Calculated properties

MVS gives KLaGeSe4 (P21) a calculated largest spacing between adjacent energy levels near the Fermi level of 2.583 eV and a calculated occupied-unoccupied gap of 2.583 eV. BEEF-vdW predicts that a (100)-oriented surface of silver indium sulfide (AgInS2) (Pmn21) (film 8.2 angstroms in thickness) has a CBM depth below vacuum of 4.82 eV. PBEsol predicts that neutral In on the P site (In_P) in In3GaPAs3 (P1) (32-atom supercell, elemental reference states) has a formation enthalpy of 2.30 eV. PBEsol predicts that a (11-20)-oriented ZrNb2WN4 surface (P3m1) (film 4.5 angstroms in thickness) has a work function Φ of 3.96 eV.